Computed values

When rhombohedral RbBrCl₂ (R3̄m, rhombohedral) is calculated with PBEsol (remark: without LO-TO splitting), the highest-frequency Γ mode without LO–TO splitting is 276 cm-1.